Computed values

Task: estimate the r2SCAN result for an ordered alloy with C substituting for 1 of 8 Si atoms in Si (Fd-3m, no. 227) (Si7C (P-43m), uncharged cell, stretched in the [111] direction with all other strains free to relax).
Answer: strain energy at 1% tensile strain 1.2 meV atom⁻¹, strain energy at 2.5% tensile strain 7.6 meV atom⁻¹, strain energy at 5% tensile strain 29.3 meV atom⁻¹, strain energy at 7.5% tensile strain 63.1 meV atom⁻¹, strain energy at 10% tensile strain 106.6 meV atom⁻¹ and strain energy at 11.8% tensile strain 142.0 meV atom⁻¹

Task: estimate the r2SCAN result for cubic Ta (Im-3m, no. 229) ([221] tensile deformation with full transverse and shear relaxation).
Answer: strain energy at 1% tensile strain 1.0 meV atom⁻¹, strain energy at 2.5% tensile strain 6.6 meV atom⁻¹, strain energy at 5% tensile strain 25.9 meV atom⁻¹, strain energy at 7.5% tensile strain 54.4 meV atom⁻¹, strain energy at 10% tensile strain 86.9 meV atom⁻¹ and strain energy at 12.5% tensile strain 124.5 meV atom⁻¹

Task: estimate the r2SCAN result for SiO2 (P3121) (α-quartz structure, in biaxial tension in (11-20), equal strains in the plane, free along its normal).
Answer: strain energy Es at biaxial strain ε = 16% 324.3 meV atom⁻¹, strain energy Es at biaxial strain ε = 18% 420.9 meV atom⁻¹, strain energy Es at biaxial strain ε = 20% 528.3 meV atom⁻¹, strain energy Es at biaxial strain ε = 22% 645.6 meV atom⁻¹ and strain energy Es at biaxial strain ε = 24% 771.7 meV atom⁻¹

Q: What does r2SCAN give for cubic Mo (Im-3m, no. 229) (strained along the (100) plane normal, no lateral cell relaxation) (remark: past the first instability in r2SCAN)?
A: The strain energy at 30% tensile strain is 1073.5 meV atom⁻¹ and the strain energy at 33% tensile strain is 1210.7 meV atom⁻¹.